Calculated properties

| Formula | Symmetry | Functional | Result |
|---|---|---|---|
| tetragonal calcium zinc germanide (Ca5Zn4Ge) | P4/mmm | r²SCAN | main component Vzz of the EFG tensor at Ge -5.39 ×10²¹ V/m²; asymmetry parameter η of the Ge EFG tensor 0.00; magnitude of the Ge quadrupole coupling constant 25.5 MHz; maximum germanium nuclear quadrupole resonance (NQR) frequency 4.26 MHz |
| Ca2PtZn4Ga3 | P-4m2 | r²SCAN | λ_dip (reflectance) 630 nm; reflectance at the dip minimum 61 % |